Calculated properties

the [Fe(C6H5O7)(H2O)3] species in an aqueous medium (octahedral, sextet, ligand bound by 1 alcohol O and 2 carboxyl O, protonated at carboxyl O; ligand, in any protonation state: citrate) was studied in ωB97M-V/SMD//B3LYP-D4 with no outer waters, where its Wiberg bond order from Fe to the ligand's alcohol O equals 0.48, its smallest Wiberg bond index for carboxy O atoms bound to Fe equals 0.32, its highest Fe–O(carboxyl) Wiberg bond order equals 0.34, its smallest Wiberg bond order among the Fe–OH2 bonds equals 0.18 and its highest Wiberg bond index (WBI) between Fe and a coordinated water molecule equals 0.19.